Computed values

YHfGe (P4/nmm) was studied in PBEsol, where its DOS near EF (about ±0.4 eV) equals 0.804 states/eV per atom.
HfTiSb (P4/nmm) was studied in LDA, where its DOS near EF (about ±0.4 eV) equals 0.679 states/eV per atom.
The point defect Sn_V in a sheet of PtV2S6 (1 of 6 replaced) was studied in PBEsol, where its DOS near EF (about ±0.4 eV) equals 0.302 states/eV per atom.
The point defect Al_Sn in Zr5Sn3 (P6_3/mcm) (1 of 12 replaced) was studied in HSE06, where its DOS near EF (about ±0.4 eV) equals 0.440 states/eV per atom.
Hf substituting for Ti in TiCu2Al (Fm-3m) (1 in 8) was studied in WC, where its DOS near EF (about ±0.4 eV) equals 0.448 states/eV per atom.
The point defect H_O in Ba2ZrRuO6 (I4/mmm) (1 of 18 replaced) was studied in HSE06, where its DOS near EF (about ±0.4 eV) equals 0.014 states/eV per atom, its total magnetization of the cell equals 5 μB and its largest on-site spin moment equals 1.279 μB.
Within PBEsol, the point defect Zr_Hf (site 1 of 2) in CaHf3Pd12 (P4/mmm) (1 of 6 replaced) is found to have a DOS near EF (about ±0.4 eV) of 0.325 states/eV per atom.
Ca3Au2Zn2Sb4 (P-3m1) was studied in HSE12s, where its DOS near EF (about ±0.4 eV) equals 0.094 states/eV per atom.
Within BEEF-vdW, infinite-layer CaCuO2 is found to have a DOS near EF (about ±0.4 eV) of 0.181 states/eV per atom.
The point defect Ir_Pt in PtPdF5 (C2/c) (1 of 4 replaced) was studied in HSE06 (remark: doubtful: the cells may be in different spin or electronic states, so their differences needn't come from the stated change), where its DOS near EF (about ±0.4 eV) equals 0.095 states/eV per atom.
Co substituting for Ni in Hf2ZrNi (P4/mmm) (1 in 8) was studied in r2SCAN, where its DOS near EF (about ±0.4 eV) equals 0.925 states/eV per atom.
Within SOGGA, SrPt2CuSi2 (P-3m1) is found to have a DOS near EF (about ±0.4 eV) of 0.351 states/eV per atom.
A neutral Ta vacancy (8-fold site) in Ta3W2 (I4/mmm) (25-atom cell) was studied in PBEsol, where its DOS near EF (about ±0.4 eV) equals 0.959 states/eV per atom.
The neutral point defect v_Hf in HfZrTiTe6 (P3m1) (36-atom host supercell) was studied in HSE06+D3(BJ), where its DOS near EF (about ±0.4 eV) equals 0.312 states/eV per atom.
Within r2SCAN+rVV10, the point defect Cr_Fe in Y2FeIr4P3 (P-4m2) (1 of 4 replaced) is found to have a DOS near EF (about ±0.4 eV) of 0.321 states/eV per atom, a spin polarization ratio near the Fermi energy of 13.05 %, a total magnetization of the cell of 7.964 μB and a largest on-site spin moment of 2.754 μB.
Within vdW-DF-cx, ZrNbCN (Pmm2) is found to have a DOS near EF (about ±0.4 eV) of 0.336 states/eV per atom.